Within LDA on r2SCAN+rVV10 geometries, a shorted capacitor of polar (Pca21) Hf0.5Zr0.5O2 (001) between W(110) electrodes (8 cation planes thick, ordered alloy, bcc W strained to fit the film, abrupt single-domain model, polarization counted from cubic fluorite, polarized from bottom to top, with one added O atom in the bottom electrode, one per 79 Å², neutral cell) (remark: not checked against measurements; the added atom left the layer that it was put in) is found to have a formation energy of the added O (relative to O2 at 0 K, uncorrected) of -1.49 eV.

a shorted capacitor of polar (Pca21) Hf0.5Zr0.5O2 (001) between Ti-ended TiN(111) electrodes (8 cation planes thick, ordered alloy, rock-salt TiN strained to fit the film, abrupt single-domain model, polarization counted from cubic fluorite, polarized from bottom to top, with one added O atom in the top electrode, one per 79 Å², neutral cell) was studied in LDA on r2SCAN+rVV10 geometries (remark: not checked against measurements; an electrode reconstructed; the defect may be spread over several sites; the film became distorted at an interface), where its formation energy of the added O (relative to O2 at 0 K, uncorrected) equals -5.22 eV.